Calculated properties

PBEsol on r2SCAN+rVV10 geometries predicts that a rhombohedral HfO2 (111) slab model (space group R3, No. 146, 5 cation layers, no substrate) ((hkl) referred to 5.1 × 5.1 × 5.1 Å, 1 HF adsorbed on either face per 44 Å² cell, faces denoted by the polarization sense as cut) (remark: not checked against measurements; the film left that phase as it relaxed, and what it became depends on the search; rough, as the bare film leaves this phase) has an average adsorption energy E_ads per HF molecule, referenced to the clean slab (negative if favourable) of -2.115 eV.

one-shot HSE06 on r2SCAN+rVV10 orbitals and geometries gives a free-standing (011) slab of polar orthorhombic (Pca21) Hf0.5Zr0.5O2 with 8 cation layers (c-axis polarization, alternating hafnium and zirconium planes, HF uptake of 1 per 37 Å² per side) (remark: not checked against measurements; includes the effect of the field from its faces' net charge; the bare film is only metastable; it may have no barrier to the lower form; only metastable) an average adsorption energy E_ads per HF molecule, referenced to the clean slab (negative if favourable) of -2.420 eV.

r2SCAN+rVV10 predicts that an unsupported 8-cation-layer ZrO2 (112) slab cleaved from the tetragonal P42/nmc phase (2 adsorbed H2O per face per 37 Å² surface unit cell, indices based on a 3.6 × 3.6 × 5.2 Å unit cell) (remark: this method missed its lab check; the bare film is only metastable; it may have no barrier to the lower form; only metastable) has an average adsorption energy E_ads per H2O molecule, referenced to the clean slab (negative if favourable) of -1.942 eV.